Computed values

SOGGA11 gives MnPt2Ni9 (P-3m1, No. 164) a formation enthalpy of -0.12 eV atom⁻¹.